* BaSrAgGe3 [Fmmm]: r²SCAN electrons per atom (filled shells, Ge 4p) 3.4, band centre from the Fermi level (filled shells, Ge 4p) -2.60 eV
* MnAu6Zn2 [C2/c]: r²SCAN electrons per atom (filled shells, Mn 3d) 5.5, band centre from the Fermi level (filled shells, Mn 3d) -3.59 eV, electrons per atom (filled shells, Au 5d) 9.8, band centre from the Fermi level (filled shells, Au 5d) -4.84 eV, electrons per atom (filled shells, Zn 3d) 10, band centre from the Fermi level (filled shells, Zn 3d) -7.77 eV
* ZrTaMo [Imma]: r²SCAN electrons per atom (filled shells, Zr 4d) 2.9, band centre from the Fermi level (filled shells, Zr 4d) -1.25 eV, electrons per atom (filled shells, Ta 5d) 4.0, band centre from the Fermi level (filled shells, Ta 5d) -1.66 eV, electrons per atom (filled shells, Mo 4d) 5.4, band centre from the Fermi level (filled shells, Mo 4d) -1.82 eV
* InPaBr6 [C2/m]: r2SCAN+rVV10 electrons per atom (filled shells, In 5s) 1.9, band centre from the valence band top (filled shells, In 5s) -2.09 eV, electrons per atom (filled shells, In 5p) 0.8, electrons per atom (filled shells, Pa 6d) 2.6, electrons per atom (filled shells, Pa 5f) 1.6, band centre from the valence band top (filled shells, Pa 5f) -1.79 eV
* Ba2Pd3ZnGa4 [P-4m2]: r²SCAN electrons per atom (filled shells, Ga 4s) 1.4, band centre from the Fermi level (filled shells, Ga 4s) -6.13 eV, electrons per atom (filled shells, Ga 4p) 2.4, band centre from the Fermi level (filled shells, Ga 4p) -2.49 eV
* La2MgIr3Ge4 [P-4m2]: r²SCAN electrons per atom (filled shells, La 5d) 2.2, band centre from the Fermi level (filled shells, La 5d) -2.62 eV, electrons per atom (filled shells, La 4f) 0.2, band centre from the Fermi level (filled shells, La 4f) -1.86 eV, electrons per atom (filled shells, Ir 5d) 8.1, band centre from the Fermi level (filled shells, Ir 5d) -2.71 eV
* Mg4PdAg [P4/mmm]: r²SCAN electrons per atom (filled shells, Pd 4d) 9.7, band centre from the Fermi level (filled shells, Pd 4d) -3.18 eV, electrons per atom (filled shells, Ag 4d) 9.9, band centre from the Fermi level (filled shells, Ag 4d) -5.45 eV
* CrMn2FeN [P4/mmm]: r²SCAN electrons per atom (filled shells, Cr 3d) 4.8, band centre from the Fermi level (filled shells, Cr 3d) -2.64 eV, electrons per atom (filled shells, Mn 3d) 5.6, band centre from the Fermi level (filled shells, Mn 3d) -2.68 eV, electrons per atom (filled shells, Fe 3d) 6.7, band centre from the Fermi level (filled shells, Fe 3d) -2.55 eV
* Li4Cu3AcF12 [Im-3]: r2SCAN+U electrons per atom (filled shells, F 2p) 5.7, band centre from the Fermi level (filled shells, F 2p) -5.74 eV
* YSi4B18C [C2/m]: r²SCAN electrons per atom (filled shells, C 2p) 3.2, band centre from the valence band top (filled shells, C 2p) -3.29 eV
* Mg2Pd5Bi [Pbam]: r²SCAN electrons per atom (filled shells, Pd 4d) 9.5, band centre from the Fermi level (filled shells, Pd 4d) -3.08 eV, electrons per atom (filled shells, Bi 6s) 1.7, band centre from the Fermi level (filled shells, Bi 6s) -11.85 eV, electrons per atom (filled shells, Bi 6p) 3.5, band centre from the Fermi level (filled shells, Bi 6p) -4.31 eV
* Pd3GeSe [Pmc21]: r²SCAN electrons per atom (filled shells, Se 4p) 4.4, band centre from the Fermi level (filled shells, Se 4p) -4.16 eV
* Ti5O2 [C2/c]: r²SCAN electrons per atom (filled shells, Ti 3d) 2.8, band centre from the Fermi level (filled shells, Ti 3d) -1.66 eV, electrons per atom (filled shells, O 2p) 4.9, band centre from the Fermi level (filled shells, O 2p) -7.59 eV
* LaPdCuIn [R3m]: r²SCAN electrons per atom (filled shells, La 5d) 2.1, band centre from the Fermi level (filled shells, La 5d) -2.26 eV, electrons per atom (filled shells, La 4f) 0.2, band centre from the Fermi level (filled shells, La 4f) -1.98 eV, electrons per atom (filled shells, Pd 4d) 9.3, band centre from the Fermi level (filled shells, Pd 4d) -3.15 eV
* ordered VW2.5Mo2.5 [C2/m]: r²SCAN electrons per atom (filled shells, V 3d) 3.9, band centre from the Fermi level (filled shells, V 3d) -1.93 eV, electrons per atom (filled shells, W 5d) 4.9, band centre from the Fermi level (filled shells, W 5d) -2.83 eV, electrons per atom (filled shells, Mo 4d) 5.2, band centre from the Fermi level (filled shells, Mo 4d) -2.87 eV
* Y2ScCu4Ge2Si2 [Immm]: r²SCAN electrons per atom (filled shells, Ge 4s) 1.4, band centre from the Fermi level (filled shells, Ge 4s) -8.90 eV, electrons per atom (filled shells, Ge 4p) 3.2, band centre from the Fermi level (filled shells, Ge 4p) -2.82 eV, electrons per atom (filled shells, Si 3p) 3.4, band centre from the Fermi level (filled shells, Si 3p) -3.22 eV
* Y3Co7B2 [R-3m]: r²SCAN electrons per atom (filled shells, Y 4d) 2.3, band centre from the Fermi level (filled shells, Y 4d) -2.46 eV, electrons per atom (filled shells, Co 3d) 7.8, band centre from the Fermi level (filled shells, Co 3d) -2.30 eV, electrons per atom (filled shells, B 2p) 2.7, band centre from the Fermi level (filled shells, B 2p) -4.02 eV
* Sc5Pd2Pt [I4/mcm]: r²SCAN electrons per atom (filled shells, Sc 3d) 1.8, band centre from the Fermi level (filled shells, Sc 3d) -1.87 eV, electrons per atom (filled shells, Pd 4d) 9.3, band centre from the Fermi level (filled shells, Pd 4d) -3.91 eV, electrons per atom (filled shells, Pt 5d) 9.0, band centre from the Fermi level (filled shells, Pt 5d) -3.79 eV
* Ba5Sb2OS [P4/mmm]: r2SCAN+rVV10 electrons per atom (filled shells, Ba 5p) 5.9, band centre from the valence band top (filled shells, Ba 5p) -13.45 eV, electrons per atom (filled shells, Sb 5s) 1.8, band centre from the valence band top (filled shells, Sb 5s) -7.85 eV, electrons per atom (filled shells, Sb 5p) 4.9, band centre from the valence band top (filled shells, Sb 5p) -1.05 eV
* Ir3Te2Se4 [C2/m]: r²SCAN electrons per atom (filled shells, Se 4p) 4.2, band centre from the Fermi level (filled shells, Se 4p) -4.61 eV
* CoRuTe4 [P21/c]: r²SCAN electrons per atom (filled shells, Te 5p) 4.1, band centre from the Fermi level (filled shells, Te 5p) -3.99 eV
* Cs2SnI5Cl [I4mm]: r2SCAN+rVV10 electrons per atom (filled shells, Cs 5p) 6.0, band centre from the valence band top (filled shells, Cs 5p) -7.40 eV, electrons per atom (filled shells, Sn 5s) 1.3, band centre from the valence band top (filled shells, Sn 5s) -7.56 eV, electrons per atom (filled shells, Sn 5p) 2.1, electrons per atom (filled shells, I 5p) 5.4
* Be3Mn4Si3O12Se [P-43n]: r2SCAN+U electrons per atom (filled shells, Se 4p) 5.1, band centre from the valence band top (filled shells, Se 4p) -1.42 eV
* Ba5IrAg [C2/c]: r²SCAN electrons per atom (filled shells, Ba 5p) 6.0, band centre from the Fermi level (filled shells, Ba 5p) -14.39 eV, electrons per atom (filled shells, Ir 5d) 8.9, band centre from the Fermi level (filled shells, Ir 5d) -2.05 eV, electrons per atom (filled shells, Ag 4d) 9.9, band centre from the Fermi level (filled shells, Ag 4d) -4.91 eV